Calculated properties

Q: What does LAK on r2SCAN geometries give for a Ga atom (bonded to 6 O; 2.71 Å from the defect) at interstitial H (charge +1; as a hydroxyl; nearest metals Ga at 2.3 Å, Ga at 2.4 Å, Ga at 2.7 Å, Ga at 2.7 Å and Ga at 3.0 Å) in Ga₂O₃ with an amorphous structure (remark: such values missed their lab check; a learned potential made the glass; the sign means little, as η is near 1)?
A: The ⁷¹Ga quadrupolar coupling constant C_Q is 12.8 MHz.

Q: What does r²SCAN give for a Ga atom (bonded to 5 O at 1.86 to 2.03 Å) in amorphous indium-gallium oxide (1:5 In:Ga) (no defects, quench #8) (remark: such values missed their lab check; a learned potential made the glass; the sign means little, as η is near 1)?
A: The ⁷¹Ga quadrupolar coupling constant C_Q is 11.5 MHz and the asymmetry parameter of the nuclear quadrupole interaction is 0.95.

Task: estimate the HSE06 on r2SCAN geometries result for a Ga atom (neighbours O at 1.82, 1.83 and 1.86 Å; H at 1.60 Å; nearest metal Ga at 2.95 Å; 1.6 Å from the defect) at an O vacancy holding two H (charge 0; as two H on metals; the missing O was bonded to 2 Ga and 1 Zn; nearest metals Ga at 1.7 Å, Ga at 1.9 Å, Zn at 2.0 Å, Zn at 3.0 Å and Ga at 3.1 Å) in amorphous gallium-zinc oxide (2:1 Ga:Zn) (remark: such values missed their lab check; a learned potential made the glass).
Answer: ⁷¹Ga quadrupolar coupling constant C_Q 10.9 MHz and asymmetry parameter of the nuclear quadrupole interaction 0.81

Task: estimate the r²SCAN result for a Ga atom (bonded to 4 O at 1.82 to 1.92 Å) (the 2nd highest in coupling of 3 such) in amorphous gallium-zinc oxide (5:1 Ga:Zn) (no defects, quench #6) (remark: such values missed their lab check; a learned potential made the glass).
Answer: ⁷¹Ga quadrupolar coupling constant C_Q -14.0 MHz and asymmetry parameter of the nuclear quadrupole interaction 0.69